tetragonal ordered CaCoSn0.5Si0.5 in P4mm, 1/1 superlattice by DFT-r2SCAN (remark: doubtful: it includes the strain energy of another functional's geometry) => formation energy from the elements -0.33 eV/atom
hexagonal WZnN2 in P63mc by r2SCAN+rVV10 => DOS near E_F (about ±0.4 eV) 0.040 states/eV per atom